- TaTiHfB₆ (P6mm, hexagonal): DFT (r2SCAN) heat of formation -0.96 eV/atom